Calculated properties

Compound	Case	Theory	O-Zn distance of the newly formed bond in the product [Å]	H-O distance of the newly formed bond in the product [Å]
bare wurtzite ZnO(10-10)	ligand transfer O* + Htfac → O-H* + tfac* (tfac = trifluoroacetylacetonate), which hands tfac to a top Zn atom (originally bonded to 3 O), 1.34 nm² cell	r²SCAN+rVV10	2.03	0.99